Within GGA-PBEsol, Ti2SiGe (space group C2/m) is found to have a density of electronic states g(E) within roughly 0.2 eV on either side of the Fermi level of 0.522 states/eV per atom.